Computed values

Within DFT-PBEsol, the Al_{Cu} defect in H2CuSe2O6 [P2_1/c, No. 14] (site fraction 1/4) (remark: not the ground state) is found to have a substitution energy of -5.47 eV.